First-principles data

AMSET without the carriers' screening of phonons (r2SCAN's bands fitted to HSE06's, with spin-orbit coupling) predicts that Bi2OS2 [P4/nmm] has a POP share of the total electron scattering rate at 600 K (pure crystal) of 94 %, an n-type power factor anisotropy at 600 K (AMSET, best-axis peak over worst-axis value at the same doping) of 974.3, an AMSET-calculated best-axis power factor (PF) at 600 K, maximized over electron concentration of 24.7 μW/(cm K²), an AMSET n-type conductivity at 600 K for n = 10¹⁹ cm⁻³ of 80 S/cm and an electron drift mobility μ computed using AMSET at a carrier density of 10¹⁹ cm⁻³ and 600 K of 50 cm²/(V s).
r2SCAN+U gives ilmenite-type CuVO3 [R-3] (temperature: 300, carriers: holes, doping: 19) a second-best-axis μp at room temperature computed with AMSET of 4 cm²/(V s), a polar optical phonon (POP) fraction of intrinsic hole scattering at room temperature of 65 %, a polar optical phonon scattering rate of holes in the pure crystal at room temperature of 84.5 per ps, a hole mobility at p = 10¹⁹ cm⁻³ and 300 K (AMSET) of 3 cm²/(V s), a p-type conductivity at p = 10¹⁹ cm⁻³ and 300 K (AMSET) of 4 S/cm and a hole deformation potential Ξh of 2.4 eV.